## indium on the arsenic site near the HfO2/indium-terminated InAs(001) interface, 8.2 Å deep in InAs, measured from interface 1 (upper cation-terminated (001) face of InAs against HfO2), 4 In neighbours
DFT-HSE06 results
remark: one site in one model; this method missed its lab check
isotropic 115In hyperfine parameter at the most spin-polarized atom in charge state -1: -83.6 MHz

## V_O complex with 2 N replacing 2 neighboring O, near the a-SiO2/a-InGaZnO4 interface, 0.7 Å deep in a-InGaZnO4, measured from interface 2
DFT-HSE06 results
remark: one site in one model; its depth differs with its charge; this method missed its lab check
isotropic 115In hyperfine parameter at the most spin-polarized atom in charge state -1: 7540.9 MHz

## near-interface arsenic vacancy at the Al2O3/In0.5Ga0.5As(001) interface with cation termination, at 2.0 Å into In0.5Ga0.5As off interface 1, the cation-terminated In0.5Ga0.5As (001) upper face bordering Al2O3, with bonds to 2 Ga and 2 In
DFT-HSE06 results
remark: one site in one model; this method missed its lab check
isotropic 115In hyperfine parameter at the most spin-polarized atom in charge state -2: 3314.4 MHz